Al monomer on Ag(111) / r2SCAN+rVV10 / shortest adatom–Ag bond length at the saddle point of the hop with the lowest activation energy: 2.51 Å / height above the topmost atom of the clean surface at the saddle point of the lowest-barrier hop: 1.90 Å / Bader charge in the transition state (TS) of the easiest hop: 0.76 e / magnitude of the adatom's Hirshfeld magnetic moment (spin only) at the easiest hop's transition state: 0.00 Bohr magnetons